Simulation summary

- dolomite-type MgSn(BO3)2: r²SCAN+rVV10 enthalpy of formation -2.57 eV per atom
- SiS4 (No. 141): r²SCAN+rVV10 decomposition energy ΔE_d (compound minus competing phases) 173 meV atom⁻¹
- NaAlF4 (P21/c): r2SCAN (remark: without LO-TO splitting) top zone-centre optical mode 728 cm^-1
- CsAgI2 (No. 119): r²SCAN+rVV10 magnetic moment per atom 0.00 μB/atom
- SrScHO2 (No. 123): r²SCAN, of the electrons alone, at long wavelengths optical refractive index 2.065, birefringence magnitude 0.081
- ZnBeGeO4 (No. 62): r2SCAN magnetic moment per atom 0.00 μB/atom
- InAlSiO4 (No. 173): r²SCANh cell volume per atom 16.6 Å³/atom
- PbPo6Te2 (No. 129), no spin: r2SCAN volumetric mass density 8.69 g cm⁻³, atomisation energy per atom 2.35 eV per atom, density of states at the Fermi level 0.36 per eV per atom
- beryllium titanate (No. 26): r2SCAN (remark: without LO-TO splitting) top zone-centre optical mode 967 cm^-1
- CaMg2As2 (No. 164): HSE06 magnetic moment per atom 0.00 μB/atom
- InBH4 (F-43m): r2SCAN cell volume per atom 12.8 Å³/atom
- Ca4BiAsI2 (No. 166): r²SCAN+rVV10 cell volume per atom 32.7 Å³/atom
- silver trifluoride (No. 19): r²SCAN+rVV10 enthalpy of formation -1.16 eV per atom
- Au2GaAl3 (Pn-3m): PBEsol magnetic moment per atom 0.00 μB/atom
- YP12I3 (No. 2): HSE06 calculated VBM–CBM gap 0.86 eV
- SrY3Pd4 (No. 229): PBEsol magnetic moment per atom 0.00 μB/atom
- NaNb2O4Br3 (No. 35): r²SCAN+rVV10 enthalpy of formation -2.19 eV per atom
- Li3BaHg2 (No. 191): r2SCAN magnetic moment per atom 0.00 μB/atom
- antiperovskite Ca3BiN (No. 221): HSE06 calculated VBM–CBM gap 1.05 eV
- BaSn(BO3)2 (No. 148): r²SCAN+rVV10 cell volume per atom 12.8 Å³/atom
- RbNbWO6 (No. 3): r2SCAN calculated lowest direct bandgap 2.74 eV
- Li2TcCl6 (No. 162): time-dependent LDA main EELS peak energy (TDDFT) 22.7 eV
- Cu2BeSiSe4 (No. 121): r2SCAN decomposition energy ΔE_d (compound minus competing phases) 37 meV atom⁻¹
- BaTl2Bi (No. 225): PBEsol volumetric mass density 9.77 g cm⁻³, density of states at the Fermi level 0.82 per eV per atom
- SrNb2V2O11 (No. 8): at 1064 nm, r²SCAN carried to HSE06's gap by Miller's rule largest nonlinear optical coefficient d at 1064 nm with all waves polarised in the same direction 2.99 pm/V, orientationally averaged second-order non-linear coefficient d for a 1064 nm pump 1.60 pm/V, d_eff²/n³ for phase-matched SHG at 1064 nm 0.19 pm²/V², largest phase-matchable effective SHG coefficient at 1064 nm 1.24 pm/V
- Lu2SiCl2 (No. 166): r²SCAN+D4 calculated VBM–CBM gap 0.00 eV
- HfNI (Pmmn): r²SCAN+rVV10 magnetic moment per atom 0.00 μB/atom
- LuRh2Ge2 (No. 139): r2SCAN highest Γ-point phonon frequency without LO–TO splitting 294 cm^-1, lowest optic-mode frequency ω_opt,min 86 cm^-1, frequency of Lu vibrating in phase with its periodic images 73 cm^-1
- TcPd2 (No. 71): PBEsol enthalpy of formation 0.03 eV per atom
- WMoSe2S2 (No. 187): r²SCAN+D4 smallest principal effective mass of holes 0.68 m0, m_h* along the heaviest direction 1.31 m0, energy separation between the highest and second-highest valence bands at the VBM k-point 1.07 eV, mean conduction-band effective mass parallel to the layers 0.42 m0
- HfZrN2S (No. 156): evGW0 from PBE minimum direct band gap (evGW0) 2.79 eV
- LuScS2 (No. 59): PBEsol ω_ln 14.1 meV, defect-free London length λ_L 40 nm, ξ_clean 110 nm, relative width of the superconducting gap distribution on the Fermi surface 61 %, electron–phonon coupling constant times mean square phonon energy 264 meV²